Simulation summary

| Formula | Symmetry | System | observed | Theory | Remark | Result |
|---|---|---|---|---|---|---|
| WMoSe2Te2 | P3m1 | As substituting for Se (next to 3 W), 25% As | - | HSE06 hybrid DFT | doubtful | net spin moment of the cell 0.439 μB; largest spin moment on one atom 0.284 μB |
| SrBaPbF6 (strontium barium lead fluoride) | P3m1 | - | - | DFT (PBE) | - | mean electron effective mass 0.72 m_e |
| rhombohedral perovskite lanthanum aluminate | - | Al-site Cd (CdAl), 1 in 8 | - | DFT (PBE) | doubtful: it includes the strain energy of another functional's geometry | substitution energy 8.08 eV |
| aluminum tantalate | Cmmm | Ta-site W (WTa), 1 in 4 | - | r2SCAN meta-GGA | doubtful: it includes the strain energy of another functional's geometry | substitution energy 3.23 eV |
| intermetallic YAuSn | P63mc | neutral Sn vacancy (VSn), 36-atom cell, from the pure elements | - | r2SCAN meta-GGA | - | formation energy 2.77 eV |
| tungsten dioxide | R3m | - | WO2 (P21/c): formation enthalpy -589.5 kJ/mol (298.15 K) | DFT (PBE) | doubtful: it includes the strain energy of another functional's geometry | formation energy -1.95 eV/atom |
| anti-CdI2-type Ti2O | P-3m1 | (10-10) surface, 5.2 Å film | - | DFT (PBE) | - | mean distance to the nearest neighbour 2.026 Å; distance between the film's outermost nuclei 3.732 Å; shortest distance between two atoms 1.980 Å |
| intermetallic AuIn4 (100) surface | C2/m | 6.0 Å film | - | DFT (PBEsol) | - | density of states within about 0.2 eV of the Fermi level 0.472 states/eV per atom |